At the HISS level, a silicon vacancy near the interface between SiO2 and Si(001) in model 3 (2.0 Å into the Si from interface 2, at a site bonded to 4 Si) (remark: one site in one model; one charge is only metastable; the defect moves or rebonds away from this site; includes a wider rearrangement of the stack; not converged with the cell's size; the same calculation in HSE06 missed its lab check) shows a thermodynamic charge-state transition energy (+1/0) from the top of the silicon valence band of -1.39 eV, a thermodynamic charge-state transition energy (0/-1) from the top of the silicon valence band of 1.80 eV, a thermodynamic charge-state transition energy (0/-2) from the top of the silicon valence band of 1.83 eV and a thermodynamic charge-state transition energy (-1/-2) from the top of the silicon valence band of 1.86 eV. At the HISS level, the H interstitial near the interfaces of a HfO2/SiO2/Si(110) gate stack (1.7 Å into the amorphous SiO2 from interface 4, the lower (110) face of Si against SiO2, bonded to 1 O at charge +1, bonded to 2 Hf at charge -1) (remark: one site in one model; one charge is only metastable; the H stays a proton, with its electrons on the stack's own atoms; a charge may be bound only by the small cell; the same calculation in HSE06 missed its lab check) shows a thermodynamic charge-state transition energy (+1/0) from the top of the silicon valence band of 1.74 eV. At the r2SCAN level, a Si dangling bond (backed by two Si and one O) with B in place of the Si near the interface of Al2O3 on Si(001) (0.6 Å inside the Si from interface 2, where its bottom (001) surface meets Al2O3) (remark: one site in one model; one charge is only metastable; the same calculation in HSE06 missed its lab check) shows a thermodynamic charge-state transition energy (0/-1) from the top of the silicon valence band of 1.15 eV. At the TASK level, V_O near the HfO2/Si(001) interface (3.8 Å into the amorphous HfO2 film, measured from interface 1 (top (001) surface of Si in contact with HfO2), site with 4-fold coordination to Hf) (remark: one site in one model; one charge is only metastable; not converged with the cell's size; a lower structure may be missing; the same calculation in HSE06 missed its lab check) shows a thermodynamic charge-state transition energy (+2/+1) from the top of the silicon valence band of 1.93 eV and a thermodynamic charge-state transition energy (+2/0) from the top of the silicon valence band of 1.76 eV. At the TASK level, H_i close to the Si(001)–Si4O5N2 boundary (on the a-Si4O5N2 side, 1.9 Å from interface 2, bonds: 1 N at charge +1, 1 Si at charge -1) (remark: one site in one model; its depth differs with its charge; the same calculation in HSE06 missed its lab check) shows a thermodynamic charge-state transition energy (+1/-1) from the top of the silicon valence band of 0.75 eV. According to HSE06, silicon dangling bond with two Si neighbors and one O neighbor, near the interface of a Hf0.5Zr0.5O2/SiO2 bilayer on Si(001) (top interface SiO2/Si(001), no. 1, 0.6 Å on the Si side) (remark: one site in one model; this method failed its lab check) has a thermodynamic charge-state transition energy (+1/0) from the top of the silicon valence band of 0.41 eV, a (+1/0) charge transition level below the CBM of Si of 0.72 eV, an ε(+1/0) − E_VBM, a-SiO2 of 4.38 eV, a thermodynamic transition level (+1/0), energy below the conduction band minimum of amorphous SiO2 of 3.10 eV, an ε(+1/0) − E_VBM, a-Hf0.5Zr0.5O2 of 3.52 eV and a thermodynamic transition level (+1/0), energy below the conduction band minimum of amorphous Hf0.5Zr0.5O2 of 1.79 eV. At the r2SCAN level, an N vacancy complexed with added oxygen near the interface of a Si3N4 film with its Si(001) substrate (located in Si, interface 1 at a distance of 0.1 Å) (remark: one site in one model; the same calculation in HSE06 missed its lab check) shows a thermodynamic charge-state transition energy (+1/0) from the top of the silicon valence band of 0.28 eV.